| compound | system | method | remark | result |
|---|---|---|---|---|
| inward diffusion of O at the Mo/Si-terminated tetragonal MoSi2(110) surface | 1.9 O atoms/nm², from the lowest-energy site within 2.15 Å below the surface to the lowest-energy site at a depth of 2.15–4.3 Å | rev-vdW-DF2 + harmonic transition-state theory | not checked against measurements; a host atom moved far off its site | log₁₀(k/s⁻¹) at 200 °C -13.4; log₁₀(k/s⁻¹) at 300 °C -8.8; log₁₀(k/s⁻¹) at 400 °C -5.6 |
| amorphous-phase La2Si2O7 | reaction Si-O + H2S → Si-SH + H-O of one molecule with one Si-O bond, single typical site: bond length 1.66 Å, Si under attack with 4 O neighbors, departing O with 2 Si neighbors and a bond angle of 118° | transition-state theory on r2SCAN+rVV10 | not checked against measurements; a learned potential made the glass; other bonds change too; the search is unsure in glasses with a metal; the highest of 2 saddles; includes the molecule's move from another atom, where it may react more easily; rough, as the saddle's unstable mode wasn't resolved; a higher saddle may lie on the way; no tunnelling or back reaction | log10 of the rate constant in s⁻¹ from the pre-reaction complex at 400 °C 5.0; log10 of the rate constant in s⁻¹ from the pre-reaction complex at 900 °C 8.4 |
| N in-diffusion at the ferromagnetic Ni(111) surface | 2.1 × 10¹⁴ N atoms/cm², from the preferred adsorption site to the preferred site up to 2.15 Å below the surface | r2SCAN+rVV10 + harmonic transition-state theory on rescaled rev-vdW-DF2 geometries and vibrations | the same calculation in rev-vdW-DF2 missed its lab check | log₁₀(k/s⁻¹) at 200 °C -0.2; log₁₀(k/s⁻¹) at 300 °C 2.1; log₁₀(k/s⁻¹) at 400 °C 3.8 |
| N diffusion toward the bulk at the Ru(10-11) surface | adsorbed nitrogen at 10.6 atoms per nm² (7 per cell), only the most loosely bound atom below the surface, moving from its most favorable site at most 2.15 Å deep to the most favorable one between 2.15 and 4.3 Å deep | RPBE + harmonic transition-state theory on rescaled rev-vdW-DF2 geometries and vibrations | not checked against measurements | log₁₀(k/s⁻¹) at 200 °C -1.4; log₁₀(k/s⁻¹) at 300 °C 1.1; log₁₀(k/s⁻¹) at 400 °C 2.9 |
| H penetration into stepped Rh(211) | 1.4 H atoms per nm², from the lowest-energy site up to 2.15 Å below the surface to the lowest-energy site 2.15–4.3 Å below it, without tunneling | rev-vdW-DF2 + harmonic transition-state theory | this method missed its lab check | log₁₀(k/s⁻¹) at 200 °C 6.5; log₁₀(k/s⁻¹) at 300 °C 7.6; log₁₀(k/s⁻¹) at 400 °C 8.4 |
| inward diffusion of H at the Al-terminated γ-TiAl(110) surface | indices of the four-atom cell, 1.5 H atoms/nm², from its most stable site up to 2.15 Å deep to that 2.15 to 5 Å deep, no tunneling | RPBE + harmonic transition-state theory on rescaled rev-vdW-DF2 geometries and vibrations | not checked against measurements | log₁₀(k/s⁻¹) at 200 °C 7.4; log₁₀(k/s⁻¹) at 300 °C 8.4; log₁₀(k/s⁻¹) at 400 °C 9.0 |
| organosilicate glass (SiCOH) with one methyl group to three Si (modelled as Si30C10O55H30) | reaction Si-CH3 + H2S → Si-SH + CH4 of one molecule with one Si-CH3 bond, at one 1.84 Å bond picked as typical, with the attacked Si bonded to 3 O and 1 C, and the leaving C to 3 H and 1 Si at angles of 110°, 111° and 111° to the bond | transition-state theory on r2SCAN+rVV10 | not checked against measurements; the glass is a bond-switching model; may be several orders of magnitude too high; the saddle has a second imaginary mode; no tunnelling or back reaction | log10 of the rate constant in s⁻¹ from the pre-reaction complex at 25 °C -35.6; log10 per-bond rate (s⁻¹, equilibrated with 1 bar of gas, 25 °C) -36.5 |
| F penetration into stepped Ir(211) | 5.5 fluorine adatoms per square nanometer (4 per cell), all left on the surface but the most weakly bound, which moves from its best surface site to its best buried site no deeper than 2.15 Å | BEEF-vdW + harmonic transition-state theory on rescaled rev-vdW-DF2 geometries and vibrations | not checked against measurements; the saddle leads to a state with a displaced host atom | log₁₀(k/s⁻¹) at 200 °C -37.9; log₁₀(k/s⁻¹) at 300 °C -29.2; log₁₀(k/s⁻¹) at 400 °C -23.0 |